B2GP-PLYP-D3(BJ)//ωB97X-D3(BJ) run on gas-phase dissociative electron attachment e⁻ + Fe(cod) → Fe⁻ + cod, cod: 1,5-cyclooctadiene (remark: not checked against measurements) finished: thermochemical reaction threshold ΔE(0 K) = 0.37 eV